DFT results

We ran PBE on the As_Te defect in a sheet of MoTe2 (dopant: As, 12.5%) and found that its z_max − z_min of the atomic positions is 3.744 angstrom. When the H_i[0] defect in rhombohedral ordered Ge0.4Si0.6 in R-3m (supercell size: 30 atoms) is calculated with PBEsol, the calculated energy separation between the highest filled and lowest empty states is 0.000 eV.